First-principles data

compound & space group & case & theory & formation energy [eV] \\
\hline
KMg2V4Si8O24 & P2/m & neutral O vacancy, O-rich & r²SCAN & 5.54 \\